zinc-blende GeSi (F-43m), substitutional Ir impurity at the Ge site, ordered model, charge q = 0, spin moment 1 μB
functional: r²SCAN + T-matrix and Boltzmann transport
remark: this method missed its lab check; leaves out scattering by the defect's spin or reorientation; rough, as it's largely extrapolated to long waves; the real, disordered material conducts heat much less well
κph (T = 300 K, n_def = 1 × 10²¹ cm⁻³): 9.57 W/(m K)